DFT results

| formula | space group | case | method | remark | result |
|---|---|---|---|---|---|
| SnF₄(001) | - | top Sn atom (originally bonded to 6 F) carrying 1 Cl (the surface has 1 F fewer), 1.65 nm² surface cell | r2SCAN+rVV10 | - | Bader charge q of the tin atom 2.70 e; outward atomic displacement of Sn 0.08 angstrom; shortest bond distance from the Sn atom to the surface 2.05 angstrom; N_b(Sn–surface), remaining 4 |
| fluorine-terminated rutile SnO₂(110) at 9.3 F nm⁻² | - | top Sn atom (originally bonded to 5 O and 1 F) carrying 1 H (the surface has 1 F fewer), 1.29 nm² surface cell | r2SCAN+rVV10 | a state may be metastable; sensitive to the slab's thickness | Bader charge q of the tin atom 2.32 e; outward atomic displacement of Sn 0.08 angstrom; shortest bond distance from the Sn atom to the surface 2.12 angstrom; N_b(Sn–surface), remaining 5 |
| rutile magnesium difluoride | P4₂/mnm | Sn_Mg | r²SCAN | - | Bader charge on Sn for defect charge state q = +2 2.87 e; Bader charge on Sn for defect charge state q = +1 2.29 e; Bader charge on Sn for defect charge state q = 0 1.68 e; Bader charge on Sn for defect charge state q = -1 1.02 e |
| cubic boron monoarsenide | F-43m | Sn_As | r²SCAN | - | Bader charge on Sn for defect charge state q = 0 0.75 e; Bader charge on Sn for defect charge state q = -1 0.73 e |
| monoclinic arsenic(III) telluride | - | Sn_As, Wyckoff position 4i, 6-fold coordinated by Te, average bond length 2.87 Å | r2SCAN+rVV10 | - | Bader charge on Sn for defect charge state q = +1 0.86 e; Bader charge on Sn for defect charge state q = 0 0.80 e; Bader charge on Sn for defect charge state q = -1 0.74 e |
| bixbyite scandium(III) oxide | - | Sn_Sc, Wyckoff 8a site, 6-fold coordinated by O, mean neighbour distance 2.12 Å | r²SCAN | - | Bader charge on Sn for defect charge state q = +1 2.57 e; Bader charge on Sn for defect charge state q = -1 1.44 e |
| HfO2 | Pca21 | Sn on Hf's site | r²SCAN | - | Bader charge on Sn for defect charge state q = 0 2.58 e; Bader charge on Sn for defect charge state q = -2 1.53 e |
| rutile (titania) | - | Sn_Ti | r²SCAN | - | Bader charge on Sn for defect charge state q = 0 2.65 e |
| GaN(0001)-(2×2):H with N adatoms | - | neutral Sn atom on Ga's site, 1.05 nm² surface cell | r2SCAN+rVV10 | the polar slab has an unscreened field | Bader charge of the Sn atom (in the top atomic layer (a covered site)) 1.89 e; Bader charge of the Sn atom (in the top atomic layer (a site that bears an adatom)) 1.52 e; Bader charge of the Sn atom (in the fifth atomic layer) 2.00 e |
| rhombohedral Sb2Te3 | R-3m | Sn on Sb's site | r2SCAN+rVV10 | - | Bader charge on Sn for defect charge state q = -1 0.66 e |
| AlAs (aluminium arsenide) | - | Sn_Al | r²SCAN | - | Bader charge on Sn for defect charge state q = +1 0.87 e |
| GaAs (gallium(III) arsenide) | - | Sn_Ga | r²SCAN | - | Bader charge on Sn for defect charge state q = +1 0.86 e |
| zinc-blende CdTe | F-43m | Sn on Te's site | r2SCAN+rVV10 | this charge state isn't settled | Bader charge on Sn for defect charge state q = 0 -0.09 e |
| 2H-molybdenum(IV) selenide | P6₃/mmc | Sn_Mo | r2SCAN+rVV10 | - | Bader charge on Sn for defect charge state q = +1 1.29 e; Bader charge on Sn for defect charge state q = 0 1.31 e; Bader charge on Sn for defect charge state q = -1 1.32 e; Bader charge on Sn for defect charge state q = -2 1.34 e |
| ferroelectric LN | R3c | Sn_Nb | r²SCAN | - | Bader charge on Sn for defect charge state q = +3 2.58 e; Bader charge on Sn for defect charge state q = -1 2.61 e |
| zinc-blende CdS | F-43m | Sn on S's site | r²SCAN | this charge state isn't settled | Bader charge on Sn for defect charge state q = +1 0.01 e |